Simulation summary

At the r²SCAN level, titanium digermanide on a β-Ga$_{2}$O$_{3}$($\bar{2}$01) substrate shows an interface energy per unit area of -1.26 J m⁻².
According to r2SCAN+rVV10, Ta$_{2}$Te$_{3}$(20$\bar{1}$) deposited on hafnium(10$\bar{1}$0) has an ideal work of separation (W$_{sep}$) of 1.75 J m⁻², a minimum atom–atom distance between film and substrate of 2.79 angstrom and a work function difference (Ta$_{2}$Te$_{3}$ minus Hf) of 0.89 eV.
At the r2SCAN+rVV10 with HSE06 band edges level, iridium trifluoride (0001) grown on boron arsenide (110) shows an E$_{v}$(IrF$_{3}$) - E$_{v}$(BAs) of -0.86 eV and an E$_{c}$(IrF$_{3}$) - E$_{c}$(BAs) of 0.62 eV.
According to r2SCAN+rVV10, ditantalum boride (101) deposited on Bi$_{2}$Se$_{3}$O$_{10}$(110) has a minimum atom–atom distance between film and substrate of 1.82 angstrom and an interfacial dipole energy of -1.95 eV.
According to r2SCAN+rVV10, Mo0.75W0.25Se2 on BiITe has an interlayer binding energy of 14.06 meV Å⁻², an interface spacing of 3.617 angstrom and an interface dipole potential step of 0.01 eV.
According to r2SCAN+rVV10, tantalum arsenide (103) deposited on silver sulfate (111) has a minimum atom–atom distance between film and substrate of 2.13 angstrom and an interfacial dipole energy of -0.14 eV.
At the r2SCAN with HSE06 band edges level, Tl$_{3}$Cu on top of a-HfO$_{2}$ (remark: a learned potential made the glass; doubtful) shows a p-type SBH of 4.056 eV.
According to r2SCAN+rVV10, LaGa$_{2}$(0001) deposited on cubic carbon(111) has a minimum atom–atom distance between film and substrate of 2.53 angstrom.
At the r2SCAN+rVV10 with HSE06 band edges level, indium antimonide (110) grown on AlInP$_{2}$(112) [zincblende (110)] shows an E$_{v}$(InSb) - E$_{v}$(AlInP$_{2}$) of 0.98 eV and an E$_{c}$(InSb) - E$_{c}$(AlInP$_{2}$) of -1.12 eV.
At the r2SCAN with HSE06 band edges level, Pd$_{3}$Sn on a SiGe(110) substrate (remark: this method failed its lab check) shows an n-type SBH of 0.70 eV and a p-type SBH of 0.33 eV.
At the r2SCAN+rVV10 level, tungsten disilicide (001) deposited on sodium bromide (100) (remark: this method failed a lab check: work of separation) shows an ideal work of separation (W$_{sep}$) of 0.32 J m⁻².
At the r2SCAN with HSE06 band edges level, Lu$_{5}$Si$_{3}$ on a diamond(110) substrate (remark: this method failed its lab check) shows an n-type SBH of 4.24 eV and a p-type SBH of 1.06 eV.
At the r2SCAN+rVV10 with HSE06 band edges level, a Ba$_{3}$SnO(100) contact on calcium molybdate (001) (remark: this method failed a lab check: a barrier's change between two metals on one substrate) shows an n-type SBH of 0.37 eV and a p-type SBH of 4.45 eV.
According to r2SCAN+rVV10 with HSE06 band edges, I4/mmm MoSi2(001) on Fm-3m RbCl(100) (remark: this method failed a lab check: a barrier's change between two metals on one substrate) has an n-type SBH of 3.50 eV and a p-type SBH of 2.79 eV.
According to r2SCAN+rVV10 with HSE06 band edges, a tungsten disilicide (001) contact on cesium hexachloroplatinate (100) (remark: this method failed a lab check: a barrier's change between two metals on one substrate) has an n-type SBH of 1.40 eV and a p-type SBH of 1.76 eV.
At the r2SCAN+rVV10 with HSE06 band edges level, a tungsten disilicide (110) contact on tin diselenide (0001) (remark: this method failed a lab check: a barrier's change between two metals on one substrate) shows an n-type SBH of 0.05 eV and a p-type SBH of 1.22 eV.
At the a dielectric-dependent hybrid+SOC level, AgTa$_{0.5}$Nb$_{0.5}$O$_{3}$/potassium niobate (substrate: SrTiO$_{3}$(001)) (remark: this method failed a lab check: barrier for electrons) shows an E$_{c}$(KNbO$_{3}$) - E$_{c}$(AgTa$_{0.5}$Nb$_{0.5}$O$_{3}$) of -0.390 eV.
At the r2SCAN+rVV10 level, Nb$_{4}$N$_{5}$(001) deposited on potassium hexachloroplatinate (100) (remark: this method failed a lab check: work of separation) shows an ideal work of separation (W$_{sep}$) of 1.08 J m⁻².
According to r²SCAN, TiCr2 on N-terminated diamond(001) has an interface energy per unit area of 1.41 J m⁻².
At the r2SCAN+rVV10 level, hexagonal boron nitride (0001) deposited on hafnium diselenide monolayer (remark: this method missed its lab check) shows an out-of-plane ε$_{∞}$ of the film of 2.73.
At the HSE06 with r2SCAN's spin-orbit shift level, 1L-MoSSe/1L-hafnium diselenide shows a calculated bandgap of HfSe$_{2}$ of 1.132 eV and a calculated bandgap of MoSSe of 1.938 eV.
According to r²SCAN, Rh$_{2}$Ge on an aluminum nitride (0001) substrate has an interface energy per unit area of 2.15 J m⁻².
At the r²SCAN level, the a-Al$_{2}$Be$_{2}$O$_{5}$/4H-SiC insulator-semiconductor interface (remark: a learned potential made the glass) shows a volumetric mass density of the gate dielectric of 2.587 g/cm³ and an insulator ε$_{∞}$ of 2.564.
According to r2SCAN+rVV10 with HSE06 band edges, boron suboxide (0001) grown on disilicon dinitride oxide (110) has an E$_{v}$(B$_{6}$O) - E$_{v}$(Si$_{2}$N$_{2}$O) of 0.59 eV and an E$_{c}$(B$_{6}$O) - E$_{c}$(Si$_{2}$N$_{2}$O) of -3.25 eV.
According to r2SCAN+rVV10, Pm-3m NbO(100) on Imma BaAg2(011) has an ideal work of separation (W$_{sep}$) of 1.44 J m⁻², a minimum atom–atom distance between film and substrate of 2.70 angstrom and a work function difference (NbO minus BaAg$_{2}$) of 1.16 eV.
At the HSE06+SOC level, SiGe (Ge fraction 0.1875)/silicon (substrate: Si(001)) shows an E$_{c}$(Si) - E$_{c}$(Si$_{0.8125}$Ge$_{0.1875}$) of -0.055 eV, an E$_{v}$(Si$_{0.8125}$Ge$_{0.1875}$) - E$_{v}$(Si) of 0.197 eV, a calculated bandgap of Si$_{0.8125}$Ge$_{0.1875}$ of 0.980 eV and a calculated bandgap of Si of 1.123 eV.
At the r2SCAN+rVV10 level, the yttrium orthosilicate (001)–ruthenium aluminide (110) interface shows an equilibrium interface separation d$_{eq}$ of 1.78 angstrom.
At the r²SCAN level, Mo3Re on amorphous SiO2 (remark: a learned potential made the glass) shows an EWF of 4.029 eV and a work function of the separated electrode of 3.974 eV.
According to a dielectric-dependent hybrid+SOC, β-(Al$_{0.25}$Ga$_{0.75}$)$_{2}$O$_{3}$/β-Al$_{0.75}$In$_{0.25}$GaO$_{3}$ (substrate: β-Ga$_{2}$O$_{3}$(001)) has an E$_{c}$(β-Al0.75In0.25GaO3) - E$_{c}$(β-(Al0.25Ga0.75)2O3) of 0.052 eV, a calculated bandgap of β-(Al0.25Ga0.75)2O3 of 5.391 eV and a calculated bandgap of β-Al$_{0.75}$In$_{0.25}$GaO$_{3}$ of 5.496 eV.
At the r2SCAN+rVV10 with HSE06 band edges level, an IrGe$_{4}$(0001) contact on rhombohedral molybdenum disulfide (0001) (remark: this method failed a lab check: a barrier's change between two metals on one substrate) shows an n-type SBH of 0.40 eV and a p-type SBH of 1.01 eV.
According to r2SCAN+rVV10, the lithium oxide (110)–strontium(111) interface (remark: this method failed a lab check: a work of adhesion's change between two substrates) has a separation work of 0.67 J m⁻² and an effective work of adhesion min(W$_{sep}$, 2γ_metal) of 0.67 J m⁻².
According to r²SCAN, the bromine interstitial defect at the interface formed by Si$_{0.5}$Ge$_{0.5}$ on the (110) face of silicon (0.6 × 10¹⁴ atoms per square centimeter) (remark: another sort of site lies lower; the alloy is an ordered stand-in) has a segregation energy from bulk Si of -0.24 eV and an energy of segregation to the interface from within Si$_{0.5}$Ge$_{0.5}$ of 0.03 eV.